Simulation summary

| Compound | System | Theory | Remark | Electronic reaction energy [eV] | Reaction free energy with each gas at 1 bar (200 °C) [eV] | Reaction free energy with each gas at 1 bar (300 °C) [eV] | Reaction free energy with each gas at 1 bar (400 °C) [eV] |
|---|---|---|---|---|---|---|---|
| reaction RuCp2(g) + 20 N2O(g) → Ru(s) + 10 CO2(g) + 5 H2(g) + 20 N2(g) | - | r2SCAN+rVV10//rev-vdW-DF2 | this method missed its lab check, putting depositions too far uphill | -48.06 | -59.27 | -61.26 | -63.29 |
| reaction 2 Zn(C2H5)2(g) + MoO2F2(g) → Mo(s) + 2 Zn(C2H5)F(g) + C2H4(g) + 2 CO(g) + 3 H2(g) | - | r2SCAN+rVV10//rev-vdW-DF2 | this method missed its lab check, putting depositions too far uphill | 4.75 | 0.90 | 0.25 | -0.41 |
| reaction Ir(MeCp)(cod)(g) + 9/2 chd(g) → Ir(s) + 9/2 C6H6(g) + 7 C2H4(g) | chd: 1,3-cyclohexadiene, cod: 1,5-cyclooctadiene | rev-vdW-DF2 | this method missed its lab check, putting depositions too far uphill | 0.84 | -4.35 | -5.33 | -6.30 |
| reaction 3 IrCl(CO)3(g) + 13/4 Si2H6(g) → Ir3Si5(s) + 3/2 SiCl2(g) + 9 CO(g) + 39/4 H2(g) | - | r2SCAN+rVV10//rev-vdW-DF2 | this method missed its lab check, putting depositions too far uphill | -0.36 | -9.07 | -10.69 | -12.32 |
| gas-to-solid reaction forming one NiSi<sub>2</sub>(s) from Ni(CH<sub>2</sub>CHCH<sub>2</sub>)<sub>2</sub>(g) and 6 SiH<sub>2</sub>I<sub>2</sub>(g), with 4 SiHI<sub>3</sub>(g), 2 CH<sub>3</sub>CHCH<sub>2</sub>(g) and 3 H<sub>2</sub>(g) as by-products | - | rev-vdW-DF2 | this method missed its lab check, putting depositions too far uphill | -3.14 | -4.01 | -4.20 | -4.41 |
| reaction Co(acac)3(g) + 2 SiH4(g) → CoSi2(s) + 6 C2H4(g) + 3 CO2(g) + 5/2 H2(g) | acac: acetylacetonate | optB88-vdW//rev-vdW-DF2 | this method missed its lab check, putting depositions too far uphill | 2.73 | -3.70 | -4.94 | -6.18 |
| reaction Rh(CH2CHCH2)3(g) + 3/4 CH3CH2OH(g) → Rh(s) + 3 CH3CHCH2(g) + 3/4 CH2CO(g) | - | r2SCAN+rVV10//rev-vdW-DF2 | this method missed its lab check, putting depositions too far uphill | -0.15 | -2.10 | -2.47 | -2.84 |
| reaction 25/8 IrSi(s) + IrCl(CO)3(g) → 11/8 Ir3Si(s) + 3/2 SiO2(s) + 3 C(s) + 1/4 SiCl4(g) | - | optB88-vdW//rev-vdW-DF2 | this method missed its lab check, putting depositions too far uphill | -7.94 | -6.50 | -6.23 | -5.94 |